Simulation summary

[DFT-r2SCAN] zinc-blende GaAs (space group F-43m, No. 216), gallium on the arsenic site paired with sulfur replacing arsenic, charge -1, Cs symmetry, further mode above the host's phonon bands: the only one, largest on a Ga with 4 Ga as neighbours: wave number within the harmonic approximation = 298 cm-1
[rev-vdW-DF2] inward diffusion of F at the Al/Co-terminated CoAl(110) surface, the most weakly bound atom of an adsorbed layer of 10.3 F atoms/nm² (7 per cell), with the others left on the surface, from its most stable site on the surface to that 2.15 to 4.3 Å deep (remark: not checked against measurements; magnetic, but relaxed without spin; metastable, as a structure with another adatom moved lies lower; the saddle leads to a state with another adatom moved): overall classical barrier height (ZPE excluded) = 3.92 eV, zero-point energy correction to the barrier = 0 eV, preexponential factor A at 300 °C = 3.2e+12 s⁻¹
[DFT-HSE06] monoclinic ZrO2, scandium replacing zirconium paired with tantalum replacing zirconium, charge +1, spin 1/2, about C1 symmetry, nucleus: O with 1 Sc at 2.06 Å and 2 Zr at 2.07 to 2.12 Å, 2.84 Å from the atom with the most spin: ¹⁷O HFC principal value Aii (lowest in magnitude) = -0.09 MHz, principal component of A(¹⁷O) with the second-largest magnitude = 0.24 MHz, largest-magnitude principal value of the ¹⁷O hyperfine tensor = -20.5 MHz, core-polarization contribution to the ¹⁷O isotropic hyperfine coupling constant = 5.71 MHz
[r2SCAN+rVV10] a single Fe adatom on bare MgO(100), unreacted with the surface (remark: this method missed its lab check): Eb = E_slab + E_atom − E_slab+atom = 1.71 eV
[r2SCAN+rVV10 on rev-vdW-DF2 geometries] bare Ga2O3(010) in its β phase, ordered monolayer of the amine C8H19N (R-NH2 → RNH2*, R = octyl), 2.91 molecules/nm², 2 per cell (remark: not checked against measurements; the uncoated surface has a lower, rebuilt form; includes a rearrangement of the surface): average reaction energy per adsorbate (uncoated surface and gas as reference, negative = favourable) = -2.43 eV
[DFT-HSE06] vacant Ga site near the interface of Al2O3 on a GaAs(001) substrate with Ga termination, depth 3.2 Å into GaAs from interface 1 (top cation-terminated GaAs(001)/Al2O3 interface), bonded to 4 As (remark: one site in one model; includes a wider rearrangement of the stack; not converged with the cell's size; this method missed its lab check): effective Hubbard correlation energy U of the defect at charge -1 = 0.22 eV, effective Hubbard correlation energy U of the defect at charge -2 = -0.40 eV
[DFT-r2SCAN] CrSi2 (space group P6_222, No. 180), cleavage on the (0001) plane, C40-type structure (remark: this method missed its lab check; leaves out plastic flow and lattice trapping): Griffith fracture toughness K_Ic = 1.23 MPa m^0.5
[DFT-HSE06] c-In2O3, gallium replacing indium paired with magnesium replacing indium, charge 0, spin 1/2, on the In site with 6 O at a mean 2.18 Å and the In site with 6 O at a mean 2.19 Å, about C1 symmetry, nucleus: O with 1 Ga at 2.15 Å, 1 Mg at 2.15 Å and 1 In at 2.33 Å, with the most spin (remark: a lower, rearranged state exists): isotropic hyperfine interaction with the oxygen-17 nucleus = -49.3 MHz, electron–nuclear dipolar coupling constant T for ¹⁷O (A∥ = A_iso + 2T) = -115 MHz, CQ(¹⁷O) = -13.2 MHz, EFG asymmetry parameter η = 0.17, spin-up minus spin-down electron count in the atom's Voronoi cell = 0.774 electrons, PAW-sphere s spin population of the atom = 0.012 electrons
[optB88-vdW//rev-vdW-DF2] cyclo[CH(SiCl2)CHCHCHCH]* → cyclo[CH(SiCl)CHCHCHCH]* + Cl* step on tetragonal MoSi2(110) (Mo/Si termination) (remark: the same calculation in rev-vdW-DF2 missed its lab check): barrier height from the adsorbed reactant to the transition state = 0.04 eV
[ωB97M-V/SMD//B3LYP-D4 with no outer waters] reaction [Sn(NH2OH)(H2O)4]²⁺ + NH2OH ⇌ [Sn(NH2OH)2(H2O)2]²⁺ + 2 H2O in aqueous solution, ligand, in any protonation state: hydroxylamine (remark: this method missed its lab check; the method's mean absolute error on like measurements is 9.3 log units): log K for binding at 25 °C = 3.7, standard Gibbs free energy of reaction at 25 °C = -21.2 kJ mol⁻¹
[transition-state theory on PBEsol with r2SCAN+rVV10's prefactor] lone aluminum adatom at a B step on Al(111) whose edge has tungsten in every second site (remark: the same calculation in r2SCAN+rVV10 missed its lab check on barriers; the added element's arrangement is assumed; only a scale, as the barrier is under 3 kT): per-path rate constant for interlayer hopping down the step at 100 °C = 1.9e+11 s⁻¹, per-path rate constant for interlayer hopping down the step at 250 °C = 4.1e+11 s⁻¹, per-path rate constant for interlayer hopping down the step at 400 °C = 6.2e+11 s⁻¹
[r2SCAN+rVV10] short-circuited TiN(111)/AlN(0001)/TiN(111) capacitor with a wurtzite film and Ti-terminated electrodes, 8 cation planes thick, rock-salt TiN strained to fit the film, abrupt single-domain model, with 1/3 N added for each outermost cation at its top interface, polarized toward the top interface, at the interface that the polarization points away from (remark: not checked against measurements): number of contacts from film N to electrode Ti, normalized by interface area = 12.0 per nm², length of the shortest contact between nitrogen in the film and titanium in the electrode = 2.03 Å, interatomic distance averaged over N(film)···Ti(electrode) contacts = 2.03 Å, number of contacts from film Al to electrode Ti, normalized by interface area = 36.0 per nm², length of the shortest contact between aluminum in the film and titanium in the electrode = 3.17 Å, interatomic distance averaged over Al(film)···Ti(electrode) contacts = 3.17 Å